DFT results

Crystal	Space group	Method	Density of states within about 0.4 eV of the Fermi level [states/eV per atom]
AlAu	P-6m2, no. 187	N12	0.267